r²SCAN+rVV10 gives one Ar atom in Ta2O5 in non-crystalline form (guest at the saddle point in one glass model's migration bottleneck, inside a ring with 5 Ta and 5 O members, centred 1.9 Å from the nearest atom before gas insertion, tightest contact Ar to O 2.65 Å) (remark: a learned potential made the glass) a q_Bader(Ar) of -0.03 e, a maximum displacement d_max of any glass atom of 0.81 angstrom and an energy cost of deforming the glass of 0.62 eV. r²SCAN+rVV10 predicts that one Ar atom in phosphosilicate glass (PSG) with P:Si = 1:8 (Si32P4O74 model) (saddle-point configuration at one model cell's migration bottleneck, inside a ring containing 7 Si, 2 P and 9 O, centre 1.83 Å from the nearest atom of the guest-free glass, minimum guest–host distance 2.58 Å (Ar–O)) (remark: the glass is a bond-switching model) has a q_Bader(Ar) of 0.00 e, a maximum displacement d_max of any glass atom of 0.88 angstrom and an energy cost of deforming the glass of 0.71 eV. r²SCAN (VASP) predicts that Ar occupying an interstitial site at a (111) extrinsic fault in germanium (space group Fd-3m) (in the q = 0 charge state) has a net Bader charge on Ar at the most stable site in or next to the fault of -0.2 e, a distance from Ar to its nearest Ge neighbor at the most energetically favorable site within or next to the fault of 2.780 angstrom, a net atomic charge of Ar from Bader analysis, far from the fault of -0.2 e, a d_min(Ar–Ge) far from the fault of 2.659 angstrom and a relaxation volume Ω_rel in the bulk-like region distant from the fault of 29.8 Å^3. r²SCAN+rVV10 predicts that one Ar atom in amorphous SiOCN network in which 11% of the atoms are hydrogen (simulation cell Si40O40N18C10H14) (at the limiting constriction of one cell, ringed by 9 Si, 6 N and 3 O atoms, centre 1.59 Å from the nearest atom of the unperturbed matrix, nearest contact Ar–H at 2.31 Å, in the transition state) (remark: the glass is a bond-switching model) has a q_Bader(Ar) of -0.02 e, a maximum displacement d_max of any glass atom of 0.85 angstrom and an energy cost of deforming the glass of 0.42 eV. r²SCAN+rVV10 predicts that one Ar atom in hydrogenated amorphous silicon nitride (SiN:H) with 20% H (modelled as Si44N62H26) (at one cell's bottleneck, in a ring of 7 Si and 7 N atoms, centred 1.72 Å from the nearest atom of the undisturbed glass, closest contact Ar to H 2.33 Å, at the transition state) (remark: the glass is a bond-switching model; bonds of the glass change) has a q_Bader(Ar) of -0.06 e, a maximum displacement d_max of any glass atom of 1.25 angstrom and an energy cost of deforming the glass of 1.35 eV. r²SCAN+rVV10 predicts that one Ar atom in normal-density amorphous SiO2 generated by bond switching (guest at the saddle point in one glass model's migration bottleneck, inside a ring with 7 Si and 7 O members, centred 2.22 Å from the nearest atom before gas insertion, tightest contact Ar to O 2.62 Å) (remark: the glass is a bond-switching model) has a q_Bader(Ar) of -0.01 e, a maximum displacement d_max of any glass atom of 0.40 angstrom and an energy cost of deforming the glass of 0.40 eV. DFT-r2SCAN gives the Ar–vacancy complex in rhodium (space group Fm-3m) (nearest neighbors of Ar: 12 Rh) an Ar Bader charge of -0.11 e and a volume of the Ar atom's Bader basin of 13.4 Å^3. r²SCAN+rVV10 predicts that one Ar atom in Si4O5N2 in non-crystalline form (saddle-point configuration at one model cell's migration bottleneck, inside a ring containing 7 Si, 3 N and 4 O, centre 2.15 Å from the nearest atom of the guest-free glass, minimum guest–host distance 2.57 Å (Ar–O)) (remark: a learned potential made the glass) has a q_Bader(Ar) of -0.02 e, a maximum displacement d_max of any glass atom of 0.44 angstrom and an energy cost of deforming the glass of 0.48 eV. r²SCAN+rVV10 gives one Ar atom in CH2-bridged OSG (SiCOH) with CH2 at 25% of the bridging sites (modeled as Si32C16O48H32) (transition-state structure in one cell's limiting constriction, whose centre lies 1.65 Å from the nearest atom of the undistorted network, shortest contact 2.33 Å from guest Ar to host H) (remark: the glass is a bond-switching model) a q_Bader(Ar) of -0.01 e, a maximum displacement d_max of any glass atom of 0.87 angstrom and an energy cost of deforming the glass of 0.23 eV. r²SCAN+rVV10 gives one Ar atom in H-free amorphous silicon oxycarbide with 9 at.% C (Si42C10O64 model) (saddle-point configuration at one model cell's migration bottleneck, inside a ring containing 10 Si, 1 C and 9 O, centre 2.33 Å from the nearest atom of the guest-free glass, minimum guest–host distance 2.57 Å (Ar–O)) (remark: the glass is a bond-switching model) a q_Bader(Ar) of 0.01 e, a maximum displacement d_max of any glass atom of 0.26 angstrom and an energy cost of deforming the glass of 0.32 eV. r²SCAN+rVV10 gives one Ar atom in AlN in non-crystalline form (at rest in the lowest-energy site of one cell, centered 2.19 Å from the nearest atom of the pristine glass, shortest contact Ar–N 2.46 Å) (remark: a learned potential made the glass) a q_Bader(Ar) of -0.15 e, a maximum displacement d_max of any glass atom of 0.28 angstrom and an energy cost of deforming the glass of 0.58 eV. r²SCAN+rVV10 gives one Ar atom in fluorosilicate glass (SiOF) with 7% F (modelled as Si36F8O68) (at one cell's lowest site, centred 3.13 Å from the nearest atom of the undisturbed glass, closest contact Ar to O 3.19 Å, at rest) (remark: the glass is a bond-switching model) a q_Bader(Ar) of 0.00 e, a maximum displacement d_max of any glass atom of 0.07 angstrom and an energy cost of deforming the glass of 0.01 eV. r²SCAN+rVV10 gives one Ar atom in Si30B8O72 model of borosilicate glass with four B for every 15 Si (at one cell's bottleneck, in a ring of 7 Si, 3 B and 10 O atoms, centred 2.34 Å from the nearest atom of the undisturbed glass, closest contact Ar to B 2.71 Å, at the transition state) (remark: the glass is a bond-switching model) a q_Bader(Ar) of 0.00 e, a maximum displacement d_max of any glass atom of 0.59 angstrom and an energy cost of deforming the glass of 0.30 eV. r²SCAN+rVV10 predicts that one Ar atom in Al2SiO5 in non-crystalline form (at rest in the lowest-energy site of one cell, centered 2.56 Å from the nearest atom of the pristine glass, shortest contact Ar–O 2.73 Å) (remark: a learned potential made the glass) has a q_Bader(Ar) of -0.01 e, a maximum displacement d_max of any glass atom of 0.17 angstrom and an energy cost of deforming the glass of 0.11 eV. r²SCAN+rVV10 gives one Ar atom in hydrogenated amorphous carbon (a-C:H) with 36% H (modelled as C96H54) (at one cell's bottleneck, in a ring of 27 C atoms, centred 1.47 Å from the nearest atom of the undisturbed glass, closest contact Ar to H 2.23 Å, at the transition state) (remark: the glass is a bond-switching model) a q_Bader(Ar) of -0.02 e, a maximum displacement d_max of any glass atom of 0.91 angstrom and an energy cost of deforming the glass of 1.00 eV. r²SCAN+rVV10 predicts that one Ar atom in Si3N4 in non-crystalline form (at rest in the lowest-energy site of one cell, centered 2.69 Å from the nearest atom of the pristine glass, shortest contact Ar–N 2.77 Å) (remark: a learned potential made the glass) has a q_Bader(Ar) of -0.04 e, a maximum displacement d_max of any glass atom of 0.10 angstrom and an energy cost of deforming the glass of 0.12 eV. r²SCAN+rVV10 predicts that one Ar atom in Al3O3N in non-crystalline form (at one cell's bottleneck, in a ring of 6 Al, 2 N and 4 O atoms, centred 0.66 Å from the nearest atom of the undisturbed glass, closest contact Ar to Al 2.27 Å, at the transition state) (remark: a learned potential made the glass; bonds of the glass change) has a q_Bader(Ar) of -0.09 e, a maximum displacement d_max of any glass atom of 1.74 angstrom and an energy cost of deforming the glass of 3.37 eV. r²SCAN+rVV10 gives one Ar atom in organosilicate glass (SiCOH) with CH3/Si = 2/3 (Si27C18O45H54 model) (at rest in the lowest-energy site of one cell, centered 3.14 Å from the nearest atom of the pristine glass, shortest contact Ar–H 3.19 Å) (remark: the glass is a bond-switching model) a q_Bader(Ar) of 0.00 e, a maximum displacement d_max of any glass atom of 0.08 angstrom and an energy cost of deforming the glass of 0.00 eV. r²SCAN+rVV10 gives one Ar atom in amorphous SiO_x (x = 1.75) in a supercell of composition Si40O70 (guest at the saddle point in one glass model's migration bottleneck, inside a ring with 7 Si and 7 O members, centred 1.89 Å from the nearest atom before gas insertion, tightest contact Ar to O 2.57 Å) (remark: the glass is a bond-switching model) a q_Bader(Ar) of -0.01 e, a maximum displacement d_max of any glass atom of 0.71 angstrom and an energy cost of deforming the glass of 0.89 eV. DFT-r2SCAN predicts that an interstitial Ar atom (Ar_i) in molybdenum (space group Im-3m) (most stable position, Ar coordination: 4 Mo) has an Ar Bader charge of -0.52 e and a volume of the Ar atom's Bader basin of 12.0 Å^3. r²SCAN+rVV10 gives one Ar atom in Al2O3 in non-crystalline form (transition structure at the limiting constriction of one cell, 6 Al/6 O ring, centered 0.88 Å from the closest atom of the pristine network, d_min(Ar–Al) = 2.22 Å) (remark: a learned potential made the glass; bonds of the glass change; a lower path may be missing) a q_Bader(Ar) of -0.06 e, a maximum displacement d_max of any glass atom of 1.66 angstrom and an energy cost of deforming the glass of 3.81 eV. r²SCAN+rVV10 gives one Ar atom in amorphous HfO2 (at one cell's lowest site, centred 2.34 Å from the nearest atom of the undisturbed glass, closest contact Ar to O 2.57 Å, at rest) (remark: a learned potential made the glass; bonds of the glass change) a q_Bader(Ar) of -0.04 e, a maximum displacement d_max of any glass atom of 0.73 angstrom and an energy cost of deforming the glass of 0.48 eV. r²SCAN+rVV10 predicts that one Ar atom in organosilica glass (SiCOH) with equimolar CH3 and Si (model composition Si22C22O33H66) (at rest in the lowest-energy site of one cell, centered 2.39 Å from the nearest atom of the pristine glass, shortest contact Ar–H 2.73 Å) (remark: the glass is a bond-switching model) has a q_Bader(Ar) of -0.01 e, a maximum displacement d_max of any glass atom of 0.52 angstrom and an energy cost of deforming the glass of 0.03 eV. r²SCAN+rVV10 gives one Ar atom in GeS2 in non-crystalline form (guest at the saddle point in one glass model's migration bottleneck, inside a ring with 9 Ge and 9 S members, centred 2.43 Å from the nearest atom before gas insertion, tightest contact Ar to S 3.12 Å) (remark: a learned potential made the glass; the top is approximate, as no saddle converged) a q_Bader(Ar) of -0.03 e, a maximum displacement d_max of any glass atom of 0.70 angstrom and an energy cost of deforming the glass of 0.27 eV. r²SCAN (VASP) predicts that Ar in an interstitial site at the intrinsic (111) stacking fault in silicon (space group Fd-3m) (in the q = 0 charge state) has a Bader charge on Ar at the most stable fault site of -0.2 e, a d_min(Ar–Si) at the minimum-energy site in the fault of 2.663 angstrom, a net atomic charge of Ar from Bader analysis, far from the fault of -0.2 e, a d_min(Ar–Si) far from the fault of 2.544 angstrom and a relaxation volume Ω_rel in the bulk-like region distant from the fault of 25.0 Å^3. DFT-r2SCAN gives an interstitial Ar atom (Ar_i) in scandium trialuminide (space group Pm-3m) (most stable site, Ar takes a site of Al and pushes that atom out, Ar next to 9 Al and 4 Sc, host Al displaced off the lattice sites) an Ar Bader charge of -0.30 e and a volume of the Ar atom's Bader basin of 18.3 Å^3. r²SCAN+rVV10 predicts that one Ar atom in amorphous SiC:H with a hydrogen content of 42 at.% (simulation cell Si40C44H60) (at rest in the lowest-energy site of one cell, centered 2.46 Å from the nearest atom of the pristine glass, shortest contact Ar–H 2.56 Å) (remark: the glass is a bond-switching model) has a q_Bader(Ar) of -0.02 e, a maximum displacement d_max of any glass atom of 0.11 angstrom and an energy cost of deforming the glass of 0.02 eV. r²SCAN+rVV10 gives one Ar atom in hydrogenated amorphous silicon carbonitride (SiCN:H) with 21% H (modelled as Si46N32C26H28) (at one cell's lowest site, centred 2.35 Å from the nearest atom of the undisturbed glass, closest contact Ar to H 2.39 Å, at rest) (remark: the glass is a bond-switching model) a q_Bader(Ar) of -0.01 e, a maximum displacement d_max of any glass atom of 0.06 angstrom and an energy cost of deforming the glass of 0.01 eV.